Compound, System, Functional, Remark, Result
pristine TiN(100), "reaction Co(CO)3(NO) → O* + C3CoNO3* at a full inhibitor layer of butanethiol (bound by BuSH → C4H9S* + ½ H2; 5.6 per nm²), 1.78 nm² cell", r2SCAN+rVV10, "not checked against measurements; a higher saddle may lie on the way; an unconfirmed saddle; the inhibitors move aside, over an unknown barrier; the reference layer relaxed to a lower form", "transition-state energy (relative to the separated reactants) 2.05 eV; shift of the transition-state energy by the inhibitor (inhibited less uninhibited surface, each at its best site) 4.00 eV"
bare ruthenium(0001), "reaction HfCl4 → HfCl3* + Cl* at a full inhibitor layer of benzenethiol (bound by PhSH → C6H5S* + ½ H2; 1.9 per nm²), less one molecule per cell,, 1.57 nm² cell", rev-vdW-DF2//r2SCAN+rVV10, not checked against measurements, "transition-state energy (relative to the separated reactants) -2.26 eV; activation barrier (from the adsorbed state) 0.27 eV; shift of the transition-state energy by the inhibitor (inhibited less uninhibited surface, each at its best site) 0.06 eV; reaction energy (from the separated reactants to the adsorbed products) -2.38 eV"
a-SiO₂ slab with 4.1 surface OH per nm², "reaction O-[C3H9Si]* + Si(NCO)4 → O-Si(NCO)3* + [C3H9Si]NCO at a full inhibitor layer of (dimethylamino)trimethylsilane (bound by SiMe3(NMe2) + H* → SiC3H9* + C2H7N; 2.8 per nm²), less one molecule per cell,, 1.45 nm² cell", HSE06-D3(BJ)//r2SCAN+rVV10, not checked against measurements; one patch of a glass that a learned potential made; the slab has a lower form, transition-state energy (relative to the separated reactants) 1.69 eV; activation barrier (from the adsorbed state) 2.61 eV; reaction energy (from the separated reactants to the adsorbed products) -0.52 eV; reaction energy (from the separated reactants to the separated products) -0.08 eV
bare tungsten(110), "reaction Hf(MeCp)2Me2 → C14H19Hf* + H* (by C-H scission; Hf(MeCp)2Me2 = dimethylbis(methylcyclopentadienyl)hafnium) at a full inhibitor layer of (dimethylamino)trimethylsilane (bound by SiMe3(NMe2) → SiC5H14N* + ½ H2; 2.0 per nm²), less one molecule per cell,, 1.48 nm² cell", r2SCAN+rVV10, not checked against measurements; other bonds change too, "transition-state energy (relative to the separated reactants) -2.45 eV; shift of the transition-state energy by the inhibitor (inhibited less uninhibited surface, each at its best site) 0.15 eV; reaction energy (from the separated reactants to the adsorbed products) -3.21 eV"
bare amorphous HfO₂ substrate, "reaction [C6H5N]H* + HfCl4 → [C6H5N]HfCl3* + HCl at a full inhibitor layer of aniline (bound by aniline → C6H6N* + H*; 1.7 per nm²), less one molecule per cell,, 1.19 nm² cell", optB88-vdW//r2SCAN+rVV10, "not checked against measurements; from a constrained structure, not a true saddle; one patch of a glass that a learned potential made; the reference layer relaxed to a lower form; the true top may be higher", transition-state energy (relative to the separated reactants) -1.01 eV; activation barrier (from the adsorbed state) 1.80 eV
bare copper(111), "reaction Ru(tmm)(CO)3 → Ru(CO)3* + tmm* (Ru(tmm)(CO)3 = tricarbonyl(trimethylenemethane)ruthenium), 0.88 nm² cell", r2SCAN+rVV10, this method missed its lab check on barriers; crowded by its periodic images; the saddle covers only part of the step; the saddle may be that of another motion, transition-state energy (relative to the separated reactants) -0.54 eV; largest barrier from a minimum on the path itself 0.64 eV
a-Al₂O₃ slab with 7.2 surface OH per nm², "reaction GaCl3 → GaCl2* + Cl* at a full inhibitor layer of aniline (bound by aniline + OH* → C6H6N* + H2O; 4.5 per nm²), 1.11 nm² cell", HSE06-D3(BJ)//r2SCAN+rVV10, not checked against measurements; one patch of a glass that a learned potential made; the slab has a lower form, "transition-state energy (relative to the separated reactants) 0.38 eV; activation barrier (from the adsorbed state) 1.02 eV; shift of the transition-state energy by the inhibitor (inhibited less uninhibited surface, each at its best site) 2.23 eV"
"clean c-TaN(100), distorted", "reaction [C4H9O3P]H* + MoCl5 → [C4H9O3P]MoCl4* + HCl at a full inhibitor layer of butylphosphonic acid (bound by BuPO3H2 → PC4H10O3* + ½ H2; 5.2 per nm²), 1.54 nm² cell", rev-vdW-DF2//r2SCAN+rVV10, not checked against measurements; the ideal slab's distortion is peculiar to this cell, transition-state energy (relative to the separated reactants) 1.39 eV; reaction energy (from the separated reactants to the adsorbed products) 1.38 eV; reaction energy (from the separated reactants to the separated products) 0.49 eV
"(0001) surface of wurtzite CoO bearing 5.7 bridging OH groups per square nanometre, representing cobalt native oxide", "reaction O-H* + Ru(tmm)(CO)3 → O-Ru(CO)3(tmm·H)* (Ru(tmm)(CO)3 = tricarbonyl(trimethylenemethane)ruthenium) at a full inhibitor layer of butylphosphonic acid (bound by BuPO3H2 → PC4H10O3* + H*; 2.8 per nm²), 1.40 nm² cell", r2SCAN+rVV10, "not checked against measurements; a higher saddle may lie on the way; a surface atom is drawn up, over an unknown barrier; an unconfirmed saddle; other bonds change too; the true top may be higher", "transition-state energy (relative to the separated reactants) 0.39 eV; activation barrier (from the adsorbed state) 1.01 eV; shift of the transition-state energy by the inhibitor (inhibited less uninhibited surface, each at its best site) 0.19 eV"